First-principles data

| crystal | space group | case | method | remark | result |
|---|---|---|---|---|---|
| gaseous MeC≡CMe | - | name: 2-butyne | G0W0@ωB97X-D3(BJ)//ωB97X-D3(BJ) | - | ionisation energy of occupied level 1, counted from the highest, degenerate levels grouped 9.8 eV; ionisation energy of occupied level 2, counted from the highest, degenerate levels grouped 14.8 eV; ionisation energy of occupied level 3, counted from the highest, degenerate levels grouped 14.9 eV; ionisation energy of occupied level 4, counted from the highest, degenerate levels grouped 15.2 eV; ionisation energy of occupied level 5, counted from the highest, degenerate levels grouped 16.3 eV |
| short-circuited metal-insulator-metal stack (metal: Pt(111), insulator: wurtzite Al0.67Sc0.33N(0001)) | - | 8 cation planes thick, ordered alloy with zigzag chains of the rarer cation, fcc Pt strained to fit the film, abrupt single-domain model, with W in place of the metal of the electrode's first plane at its top interface, polarized toward the top interface, at the interface that the polarization points away from | r2SCAN+rVV10 | not checked against measurements; an electrode reconstructed | N_contacts/A for N(film)–Pt(electrode) 10.9 per nm²; minimum N(film)–Pt(electrode) interatomic distance d_min 2.09 Å; avg. contact length, film N to electrode Pt 2.12 Å; N_contacts/A for Sc(film)–Pt(electrode) 14.5 per nm²; minimum Sc(film)–Pt(electrode) interatomic distance d_min 2.65 Å; avg. contact length, film Sc to electrode Pt 3.31 Å |
| amorphous indium gallium oxide with an atomic In:Ga ratio of 1:5 | - | O atom (bonded to 3 Ga; 2.41 Å from the defect) at an O vacancy holding one H (charge -1; as H on metal; the missing O was bonded to 3 Ga; nearest metals Ga at 1.6 Å, Ga at 1.8 Å, Ga at 2.5 Å, Ga at 3.4 Å and Ga at 3.6 Å) | LAK on r2SCAN geometries | such values missed their lab check; a learned potential made the glass; metals trap two of the electrons, and in HSE06 such forms are almost never as stable as charge +1 | ¹⁷O quadrupole coupling constant (C_Q) 5.22 MHz |
| amorphous indium gallium zinc oxide with an atomic ratio of In:Ga:Zn = 1:4:1 | - | O atom (bonded to 2 In and 2 Ga at 1.90 to 2.46 Å), defect-free, melt-quenched sample 5 | r2SCAN with semicore states | such values missed their lab check; a learned potential made the glass | ¹⁷O quadrupole coupling constant (C_Q) 2.19 MHz |
| hydroxyl-terminated monoclinic HfO2(-111) with 2.3 terminal and 2.3 bridged OH per nm² | - | band of the C-H stretch of CH3 bonded to C (the higher in wavenumber of 2 such; one mode per cell) at the reacting site after the step O-H* + AlEt3 → O-AlEt2* + C2H6, cell area 1.3 nm² | r2SCAN+rVV10 | not checked against measurements; the product may have lower forms | IR intensity per cell with the field normal to the surface 17 km/mol |
| polar orthorhombic (Pca21) Hf0.5Zr0.5O2 with Mg on 6.25% of the cation sites and compensating vacancies on 3.12% of the O sites | - | clamped to the polar phase's (001) plane at 0% biaxial strain, in its own lowest orientation, one quasi-random Hf15Zr15Mg2O62 cell | r2SCAN | not checked against measurements | ΔE relative to the polar Pca2_1 film 0.0 meV per formula unit |
| a shorted capacitor of polar (Pca21) Hf0.5Zr0.5O2 (111) between Pt(111) electrodes | - | 6 cation planes thick, ordered alloy, fcc Pt strained to fit the film, abrupt single-domain model, polarization counted from cubic fluorite, with La in place of all the outermost cations and 1/2 O removed for each outermost cation at its top interface, polarized away from the top interface | r2SCAN+rVV10 | not checked against measurements | out-of-plane polarization Pz of the film's central structure, evaluated at zero field with cubic fluorite as the reference 21.8 μC/cm2; electric displacement at the centre of the film 18.6 μC/cm2; out-of-plane strain εzz in the middle of the film (vs. bulk at the same in-plane lattice constants) 0.0 %; average out-of-plane polar off-centering of cations relative to anions in the bulk 0.17 Å |
| 4H-SiC | - | F_C-Sc_Si associate, 4H, q = -1, C1 defect symmetry | RPBE at r2SCAN's lattice | - | F-Si bond distance at the defect site 1.638 Å |
| theta-Al2O3 | C2/m | interstitial Ar, in the lowest form on its migration path | PBEsol | not checked against measurements | lowest eigenvalue of the elastic dipole tensor in charge state 0 (positive for lattice expansion) 14.7 eV; intermediate principal elastic dipole component, charge 0 (sign convention: positive = expansive) 23.0 eV; maximum eigenvalue of the elastic dipole tensor Pij for q = 0 (positive = expansive) 25.5 eV |
| quartz (SiO2) | P3_221, #154 | B_Si-Na_i associate, charge -1, spin 1/2, about C1 symmetry, nucleus: O with 2 Si at 1.60 to 1.72 Å and 1 Na at 2.16 Å, 1.72 Å from the atom with the most spin | HSE06 | this charge is never the stable one | ¹⁷O HFC principal value Aii (lowest in magnitude) -16.6 MHz; ¹⁷O HFC principal value Aii (second largest in magnitude) -16.8 MHz; ¹⁷O A-tensor eigenvalue of largest magnitude -20.3 MHz; core spin-polarisation contribution to A_iso(¹⁷O) 0.36 MHz |
| O-vacancy defect with H and F added, near the a-Al2O3/a-InGaZnO4 heterointerface | - | depth in a-Al2O3 = 5.1 Å, relative to interface 1 | HSE06 | one site in one model; a nearby site is lower; a lower state of another sort isn't counted; a lower structure may be missing; not checked against measurements | energy to remove the bound H and F as free atoms at constant charge +2 8.85 eV; energy released on binding free H and F atoms, Fermi level at the valence band maximum of amorphous InGaZnO4 8.85 eV; energy released on binding a free H atom and a free F atom, EF at mid-gap of a-InGaZnO4 8.85 eV; energy released on binding a free H atom and a free F atom, EF = E_CBM of a-InGaZnO4 8.85 eV |
| gaseous LaOF | - | name: fluorooxolanthanum | G0W0@ωB97X-D3(BJ)//ωB97X-D3(BJ) | not checked against measurements | ionisation energy of occupied level 1, counted from the highest, degenerate levels grouped 8.7 eV; ionisation energy of occupied level 2, counted from the highest, degenerate levels grouped 9.2 eV; ionisation energy of occupied level 3, counted from the highest, degenerate levels grouped 9.4 eV; ionisation energy of occupied level 4, counted from the highest, degenerate levels grouped 12.5 eV; ionisation energy of occupied level 5, counted from the highest, degenerate levels grouped 21.4 eV; ionisation energy of occupied level 6, counted from the highest, degenerate levels grouped 25.0 eV |